1. V$_{12}$MoWMn$_2$ intermetallic (I4/mmm): PET-OMat-S (machine-learned potential) volume per atom 13.3 Å3/atom
2. vanadium nitride V$_8$N (P4$_2$/mnm), (1 0 0) surface plane, film thickness 17.2 Å: LDA work function Φ 5.00 eV